{"compound": "CsTbBr₄", "space_group": "P-1", "method": "r²SCAN+rVV10", "energy of formation [eV per atom]": -2.14}
{"compound": "GdHg₁₅Be₄AsSe₁₉", "space_group": "P1", "system": "(10-1) surface", "method": "r²SCAN+rVV10", "remark": "perhaps lowered by a distortion", "surface energy [J/m²]": 0.39}
{"compound": "BiAsO₃", "space_group": "Pna2₁", "system": "(011) surface", "method": "r2SCAN", "remark": "may be polar", "surface energy [J/m²]": 0.48}
{"compound": "In₂GaAlAs₄", "space_group": "I-4", "method": "an optimally tuned hybrid (PBE-based)", "tuned share of exact exchange at short range [%]": 26.3, "spread of the Wannier function that it's tuned on [Å²]": 3.81}